With optB88-vdW//rev-vdW-DF2, we obtain for WO2I2 adspecies on the Si termination of tetragonal WSi2(112) (remark: the same calculation in rev-vdW-DF2 missed its lab check; the surface itself rearranges; some starts fell apart, so it may be short-lived) an Ead (negative = bound) of -3.21 eV and a ΔE_form (ref. W(s), HI(g), H2O(g), H2(g)) of -4.33 eV.
Calculations on the Br_Se defect in cristobalite-like GeSe2 in I-42d with r²SCAN+rVV10 with HSE06 band edges (remark: such peaks were too low in GaN; this method missed its lab check on levels) yield a photoluminescence peak energy for radiative recombination of a valence-band hole with the defect in charge state -1 of 0.97 eV.
Calculations on the elementary step SiCl3CH3* → SiCl2CH3* + Cl* on the Si-terminated (011) surface of IrSi (axes b < a < c) with RPBE//rev-vdW-DF2 (remark: not checked against measurements) yield a ΔrE for separately adsorbed species of -1.20 eV.
With DFT-HSE06, we obtain for scandium-doped wurtzite AlN (25% of cation sites) with dopants only in alternate basal planes (fully relaxed Al36Sc12N48 supercell) an ε⊥(0) relative to c at fixed strain of 9.01 and a κ33 (static, fixed strain) of 10.86.
With DFT-r2SCAN, we obtain for the Sb_Si-N_i associate in c-Si (charge state +1, Cs symmetry) a N–Si separation averaged over 3 neighbours of the defect's nitrogen atom (64-site supercell, single-k-point sampling) of 1.739 Å and a total spin magnetic moment of 1 Bohr magnetons.
With B2GP-PLYP-D3(BJ)//ωB97X-D3(BJ), we obtain for the gas-phase ion-pair formation e⁻ + SnCl(OH) → SnCl⁺ + OH⁻ + e⁻ (remark: not checked against measurements) an Eth (thermochemical, 0 K) of 9.39 eV.
Calculations on a Si atom (bonded to 3 C and Cl) of intact adsorbed SiMe3Cl on bare RuAl(110) (coverage 1.00 per nm²) with r²SCAN ΔSCF on r²SCAN+rVV10 geometries (remark: its lab check passed, but had no case like this; at best metastable, as a reacted form is lower; the hole is probably overscreened in this small cell) yield a Si 2p3/2 core-electron binding energy (CEBE) from EF on a scale anchored to one measured line of 101.47 eV.
Calculations on an O vacancy near the interface of monoclinic HfO2(001) on amorphous SiO2 (0.5 Å into the monoclinic HfO2 from interface 2, at a site bonded to 2 Hf + 1 Si) with TASK (remark: one site in one model; includes a wider rearrangement of the stack; the same calculation in HSE06 missed its lab check) yield a spacing of the (q/q−1) and (q+1/q) charge transition levels, U_eff = ε(q/q−1) − ε(q+1/q), at q = +1 of 0.64 eV and a spacing of the (q/q−1) and (q+1/q) charge transition levels, U_eff = ε(q/q−1) − ε(q+1/q), at q = 0 of 1.43 eV.
Calculations on the gas-phase dissociative electron attachment e⁻ + n-C3F7I → C2F5⁻ + CF2I (parent molecule: heptafluoro-1-iodopropane) with PBE0-D3(BJ)//ωB97X-D3(BJ) (remark: not checked against measurements) yield an Eth (thermochemical, 0 K) of 1.79 eV.
With r²SCAN on r²SCAN+rVV10 geometries, we obtain for one CH4 molecule in organosilicate glass (SiCOH) with two methyl groups to three Si (modelled as Si27C18O45H54) (at one cell's bottleneck, centred 1.4 Å from the nearest atom of the undisturbed glass, closest contact H to H 2.01 Å) (remark: not checked against measurements; the glass is a bond-switching model; what the saddle joins is unconfirmed; the barrier is only a lower bound for its path; one of the path's saddles is unconfirmed, so the barrier may be too low; a lower path may be missing) an Ea for permeation (highest transition state on the easiest route through the glass vs. the free gas) of 0.66 eV and a diffusion activation energy ED (maximum along the most favourable pathway through the glass, measured from the most stable site) of 0.68 eV.
Calculations on an ordered monolayer of the alcohol C12H26O (R-OH → RO* + H*, R = dodecyl, H* on a surface anion) on clean Cu2O(111) (3-molecule cell, 4.84 molecules/nm²) with r²SCAN+rVV10 on rev-vdW-DF2 geometries (remark: not checked against measurements; a non-stoichiometric surface may be more stable; not every molecule is bonded to the surface; protons moved, so the layer isn't quite the equation's product; includes a rearrangement of the surface) yield a monolayer formation energy per molecule from the uncoated substrate and the vapor (negative values favorable) of -2.06 eV.
With B2GP-PLYP-D3(BJ)//ωB97X-D3(BJ), we obtain for the reaction TiH4(g) + e⁻ → TiH3(g) + H⁻(g) (remark: not checked against measurements) an Eth (thermochemical, 0 K) of 1.76 eV.